| formula | space group | case | theory | result |
|---|---|---|---|---|
| Cu₄RhSc | F4̄3m | - | HSE | DOS within ~0.4 eV of EF 0.486 states/eV per atom |
| Zr₅Ge₃N | P6₃/mcm | carbon-for-nitrogen substitution (C_N), 1 of 4 replaced | SG4 | DOS within ~0.4 eV of EF 0.482 states/eV per atom |
| Al₂Cu₃CoHf₂ | P3m1 | neutral missing aluminum atom (v_Al) (next to 3 Co and 3 Cu), 32 atoms per supercell | r2SCAN+rVV10 | DOS within ~0.4 eV of EF 0.522 states/eV per atom |
| AgRhMg₆ | I4/mmm | - | GGA-PBEsol | minimum optical phonon frequency ω_min at the Γ point (imaginary modes negative) 78.49 1/cm |